Crystal  Symmetry  System  Theory  Remark  Result
hexagonal boron nitride  -  -2.4% biaxial strain parallel to (0001)  vdW-DF-cx  -  energy relative to the unstrained cell 38.53 meV/atom; mean in-plane stress, positive in tension -31.19 GPa
GeSiP2  Cm, No. 8  +1.5% biaxial strain parallel to (010)  WC  -  density of states within about 0.2 eV of the Fermi level 0.196 states/eV per atom; mean Fermi velocity 12.90 10⁵ m/s
CoZnO2  P1, No. 1  -  rigid-ion Morse (force field)  -  elastic Debye temperature 377.9 K
Bi2FeAlO6  R3, No. 146  +0.75% biaxial strain parallel to (0001)  PBE  doubtful  hole mass (harmonic mean over directions) 5.518 m_e
Mg2GeHfO6  Cc, No. 9  -  r2SCAN  -  volume 12.6 Å³/atom
BAs (boron monoarsenide)  -  2D slab  HSE06@PBE  -  theoretical smallest direct gap 1.205 eV
Mg2ZnO3  P-3m1  +2.4% biaxial strain in the (0001) plane, other dimensions held  PBE  -  hole mass (harmonic mean over directions) 1.124 m_e; energy relative to the unstrained cell 13.40 meV/atom; mean in-plane stress, positive in tension 8.591 GPa
SnGe13  Cm  -3% biaxial strain in the (010) plane  PBE  -  lattice constant a 17.40 Å; lattice constant b 4.201 Å; lattice constant c 9.789 Å; density 5.318 g/cm³; mean distance to the nearest neighbour 2.459 Å; shortest distance from Sn to its first shell of neighbours 2.597 Å
Pb2GaSbO6  P4/mmm, No. 123  +1% biaxial strain parallel to (100)  PBE0@PBE  -  theoretical smallest direct gap 2.412 eV
thiospinel CuRh4FeS8  -  -  PBEsol  -  theoretical band gap 0.00 eV
CoPt3Ni2Si3  P3m1, No. 156  -  PBE  doubtful  density of states within about 0.2 eV of the Fermi level 0.610 states/eV per atom
WReSe4  -  2D slab  r2SCAN  -  mean distance to the nearest neighbour 2.522 Å; height between the outermost atoms 3.699 Å; lattice constant a 3.303 Å; lattice constant b 5.882 Å; mean distance from the Re site to its 8 nearest neighbours 2.609 Å
α′-Ag3In  -  +0.8% biaxial strain parallel to (111)  PET-OMAD-S (machine-learned potential)  without LO-TO splitting  top optical phonon 156 cm-1
wurtzite indium mononitride  -  -  PET-MAD-S 1.6 (machine-learned potential)  -  lowest optical phonon at the zone centre (negative if imaginary) 87.25 cm⁻¹
GeSiO4  P2  on the lattice of SnSiO4  HSE03  -  theoretical band gap 5.13 eV
ZrSnS3Se  P3m1, No. 156  -  HSE06@PBE  -  theoretical smallest direct gap 2.199 eV